{"compound": "Al₉Ni₂Ca", "space_group": "P6/mmm", "method": "DFT-r2SCAN", "Ca 3d partial density of states at the Fermi level per eV per Ca atom": 0.36, "Ni 3d partial density of states at the Fermi level per eV per Ni atom": 0.30, "Al 3p partial density of states at the Fermi level per eV per Al atom": 0.17}
{"compound": "ReHfSi", "space_group": "P6̄2m", "method": "DFT-r2SCAN", "Hf 5d partial density of states at the Fermi level per eV per Hf atom": 0.20, "Re 5d partial density of states at the Fermi level per eV per Re atom": 0.35, "Si 3p partial density of states at the Fermi level per eV per Si atom": 0.064}
{"compound": "Al₈Co₄Mg", "space_group": "I4/mmm", "method": "DFT-r2SCAN", "Co 3d partial density of states at the Fermi level per eV per Co atom": 0.76, "Al 3p partial density of states at the Fermi level per eV per Al atom": 0.24}
{"compound": "Zn₂Au₂AgCu₂", "space_group": "C2/m", "method": "DFT-r2SCAN", "Cu 3d partial density of states at the Fermi level per eV per Cu atom": 0.070, "Ag 4d partial density of states at the Fermi level per eV per Ag atom": 0.041, "Au 5d partial density of states at the Fermi level per eV per Au atom": 0.055, "Zn 3d partial density of states at the Fermi level per eV per Zn atom": 0.006}
{"compound": "LaPdPtAl", "space_group": "R3m", "method": "DFT-r2SCAN", "La 5d partial density of states at the Fermi level per eV per La atom": 0.69, "La 4f partial density of states at the Fermi level per eV per La atom": 0.098, "Pd 4d partial density of states at the Fermi level per eV per Pd atom": 0.14, "Pt 5d partial density of states at the Fermi level per eV per Pt atom": 0.18, "Al 3p partial density of states at the Fermi level per eV per Al atom": 0.66}
{"compound": "Mn₇Ca₂P₄", "space_group": "Pmn2₁", "method": "DFT-r2SCAN", "Ca 3d partial density of states at the Fermi level per eV per Ca atom": 0.44, "Mn 3d partial density of states at the Fermi level per eV per Mn atom": 0.89, "P 3p partial density of states at the Fermi level per eV per P atom": 0.11}
{"compound": "calcium monosilicide", "space_group": "Pnma", "method": "DFT-r2SCAN", "Ca 3d partial density of states at the Fermi level per eV per Ca atom": 0.37, "Si 3p partial density of states at the Fermi level per eV per Si atom": 0.17}
{"compound": "Zn₃Mg₂Ca₄", "space_group": "C2/m", "method": "DFT-r2SCAN", "Ca 3d partial density of states at the Fermi level per eV per Ca atom": 0.83, "Zn 3d partial density of states at the Fermi level per eV per Zn atom": 0.006}
{"compound": "Ir₂TiSr₆O₁₂", "space_group": "C2/m", "method": "DFT-r2SCAN", "Sr 4d partial density of states at the Fermi level per eV per Sr atom": 0.016, "Ti 3d partial density of states at the Fermi level per eV per Ti atom": 0.072, "Ir 5d partial density of states at the Fermi level per eV per Ir atom": 0.68, "O 2p partial density of states at the Fermi level per eV per O atom": 0.076}
{"compound": "FeCoAs", "space_group": "P-62m", "method": "DFT-r2SCAN", "Fe 3d partial density of states at the Fermi level per eV per Fe atom": 0.39, "Co 3d partial density of states at the Fermi level per eV per Co atom": 0.34, "As 4s partial density of states at the Fermi level per eV per As atom": 0.011, "As 4p partial density of states at the Fermi level per eV per As atom": 0.057}
{"compound": "Sn₄PtIr₃Ba₂", "space_group": "P4̄m2", "method": "DFT-r2SCAN", "Ba 5d partial density of states at the Fermi level per eV per Ba atom": 0.61, "Ir 5d partial density of states at the Fermi level per eV per Ir atom": 0.94, "Pt 5d partial density of states at the Fermi level per eV per Pt atom": 0.51, "Sn 5s partial density of states at the Fermi level per eV per Sn atom": 0.071, "Sn 5p partial density of states at the Fermi level per eV per Sn atom": 0.57}
{"compound": "CuLuCsTe₃", "space_group": "P2₁/m", "method": "r2SCAN+rVV10", "Lu 5d partial density of states at the Fermi level per eV per Lu atom": 0.17, "Lu 4f partial density of states at the Fermi level per eV per Lu atom": 0.005, "Cu 3d partial density of states at the Fermi level per eV per Cu atom": 0.43, "Te 5s partial density of states at the Fermi level per eV per Te atom": 0.007, "Te 5p partial density of states at the Fermi level per eV per Te atom": 0.56}
{"compound": "Ga₁₆Rh₃La₄", "space_group": "P4/mmm", "method": "DFT-r2SCAN", "La 5d partial density of states at the Fermi level per eV per La atom": 0.18, "La 4f partial density of states at the Fermi level per eV per La atom": 0.059, "Rh 4d partial density of states at the Fermi level per eV per Rh atom": 0.17, "Ga 4s partial density of states at the Fermi level per eV per Ga atom": 0.027, "Ga 4p partial density of states at the Fermi level per eV per Ga atom": 0.13}
{"compound": "Ga₂InAu₄", "space_group": "R3̄m", "method": "DFT-r2SCAN", "Au 5d partial density of states at the Fermi level per eV per Au atom": 0.092, "In 5s partial density of states at the Fermi level per eV per In atom": 0.11, "In 5p partial density of states at the Fermi level per eV per In atom": 0.46, "Ga 4s partial density of states at the Fermi level per eV per Ga atom": 0.12, "Ga 4p partial density of states at the Fermi level per eV per Ga atom": 0.39}
{"compound": "AlNi₁₄Sb", "space_group": "P4/mmm", "method": "DFT-r2SCAN", "Ni 3d partial density of states at the Fermi level per eV per Ni atom": 1.18, "Al 3p partial density of states at the Fermi level per eV per Al atom": 0.17, "Sb 5s partial density of states at the Fermi level per eV per Sb atom": 0.048, "Sb 5p partial density of states at the Fermi level per eV per Sb atom": 0.20}
{"compound": "Pt₅SrSb₂", "space_group": "Immm", "method": "DFT-r2SCAN", "Sr 4d partial density of states at the Fermi level per eV per Sr atom": 0.28, "Pt 5d partial density of states at the Fermi level per eV per Pt atom": 0.62, "Sb 5s partial density of states at the Fermi level per eV per Sb atom": 0.059, "Sb 5p partial density of states at the Fermi level per eV per Sb atom": 0.56}
{"compound": "CuZr₂As₄", "space_group": "P4̄m2", "method": "DFT-r2SCAN", "Zr 4d partial density of states at the Fermi level per eV per Zr atom": 0.28, "Cu 3d partial density of states at the Fermi level per eV per Cu atom": 0.062, "As 4s partial density of states at the Fermi level per eV per As atom": 0.023, "As 4p partial density of states at the Fermi level per eV per As atom": 0.16}
{"compound": "AgCo₄La₈", "space_group": "C2/m", "method": "DFT-r2SCAN", "La 5d partial density of states at the Fermi level per eV per La atom": 0.86, "La 4f partial density of states at the Fermi level per eV per La atom": 0.059, "Co 3d partial density of states at the Fermi level per eV per Co atom": 0.30, "Ag 4d partial density of states at the Fermi level per eV per Ag atom": 0.059}
{"compound": "ScLaSi", "space_group": "I4/mmm", "method": "DFT-r2SCAN", "La 5d partial density of states at the Fermi level per eV per La atom": 0.53, "La 4f partial density of states at the Fermi level per eV per La atom": 0.042, "Sc 3d partial density of states at the Fermi level per eV per Sc atom": 0.83, "Si 3p partial density of states at the Fermi level per eV per Si atom": 0.093}
{"compound": "Au₃PtBa₂Ge₄", "space_group": "P4̄m2", "method": "DFT-r2SCAN", "Ba 5d partial density of states at the Fermi level per eV per Ba atom": 0.52, "Pt 5d partial density of states at the Fermi level per eV per Pt atom": 0.44, "Au 5d partial density of states at the Fermi level per eV per Au atom": 0.14, "Ge 4s partial density of states at the Fermi level per eV per Ge atom": 0.073, "Ge 4p partial density of states at the Fermi level per eV per Ge atom": 0.55}
{"compound": "SrSc2S3", "space_group": "P-3m1", "method": "DFT-r2SCAN", "Sr 4d partial density of states at the Fermi level per eV per Sr atom": 0.20, "Sc 3d partial density of states at the Fermi level per eV per Sc atom": 0.89, "S 3p partial density of states at the Fermi level per eV per S atom": 0.038}
{"compound": "SnAlV₄", "space_group": "Cmmm", "method": "DFT-r2SCAN", "V 3d partial density of states at the Fermi level per eV per V atom": 1.11, "Al 3p partial density of states at the Fermi level per eV per Al atom": 0.086, "Sn 5s partial density of states at the Fermi level per eV per Sn atom": 0.021, "Sn 5p partial density of states at the Fermi level per eV per Sn atom": 0.061}
{"compound": "Ga₂MgY", "space_group": "P4/mmm", "method": "DFT-r2SCAN", "Y 4d partial density of states at the Fermi level per eV per Y atom": 0.49, "Ga 4s partial density of states at the Fermi level per eV per Ga atom": 0.029, "Ga 4p partial density of states at the Fermi level per eV per Ga atom": 0.23}
{"compound": "Mg3PdPt2Ga3", "space_group": "P-62m", "method": "DFT-r2SCAN", "Pd 4d partial density of states at the Fermi level per eV per Pd atom": 0.13, "Pt 5d partial density of states at the Fermi level per eV per Pt atom": 0.21, "Ga 4s partial density of states at the Fermi level per eV per Ga atom": 0.080, "Ga 4p partial density of states at the Fermi level per eV per Ga atom": 0.46}
{"compound": "AuAc₄I₅", "space_group": "C2/m", "method": "r2SCAN+rVV10", "Au 5d partial density of states at the Fermi level per eV per Au atom": 0.090, "Ac 6d partial density of states at the Fermi level per eV per Ac atom": 0.74, "Ac 5f partial density of states at the Fermi level per eV per Ac atom": 0.054, "I 5p partial density of states at the Fermi level per eV per I atom": 0.032}
{"compound": "Al₃Ir₂CoZrHf₂", "space_group": "Amm2", "method": "DFT-r2SCAN", "Hf 5d partial density of states at the Fermi level per eV per Hf atom": 0.51, "Zr 4d partial density of states at the Fermi level per eV per Zr atom": 0.59, "Co 3d partial density of states at the Fermi level per eV per Co atom": 0.46, "Ir 5d partial density of states at the Fermi level per eV per Ir atom": 0.42, "Al 3p partial density of states at the Fermi level per eV per Al atom": 0.34}
{"compound": "AlPtO₂", "space_group": "P6₃/mmc", "method": "DFT-r2SCAN", "Pt 5d partial density of states at the Fermi level per eV per Pt atom": 0.42, "Al 3p partial density of states at the Fermi level per eV per Al atom": 0.002, "O 2p partial density of states at the Fermi level per eV per O atom": 0.008}
{"compound": "CaCu5-type Fe₅Th", "method": "DFT-r2SCAN", "Th 6d partial density of states at the Fermi level per eV per Th atom": 0.42, "Th 5f partial density of states at the Fermi level per eV per Th atom": 0.18, "Fe 3d partial density of states at the Fermi level per eV per Fe atom": 0.54}
{"compound": "RhMnScSi₂", "space_group": "I4̄m2", "method": "DFT-r2SCAN", "Sc 3d partial density of states at the Fermi level per eV per Sc atom": 0.49, "Mn 3d partial density of states at the Fermi level per eV per Mn atom": 0.39, "Rh 4d partial density of states at the Fermi level per eV per Rh atom": 0.32, "Si 3p partial density of states at the Fermi level per eV per Si atom": 0.16}
{"compound": "NbYSi", "space_group": "P4/nmm", "method": "DFT-r2SCAN", "Y 4d partial density of states at the Fermi level per eV per Y atom": 0.43, "Nb 4d partial density of states at the Fermi level per eV per Nb atom": 0.45, "Si 3p partial density of states at the Fermi level per eV per Si atom": 0.090}
{"compound": "Ni2RhCu", "space_group": "P4/mmm", "method": "DFT-r2SCAN", "Ni 3d partial density of states at the Fermi level per eV per Ni atom": 0.68, "Rh 4d partial density of states at the Fermi level per eV per Rh atom": 0.66, "Cu 3d partial density of states at the Fermi level per eV per Cu atom": 0.15}
{"compound": "ZnSr", "space_group": "Pm3̄m", "method": "DFT-r2SCAN", "Sr 4d partial density of states at the Fermi level per eV per Sr atom": 0.77, "Zn 3d partial density of states at the Fermi level per eV per Zn atom": 0.005}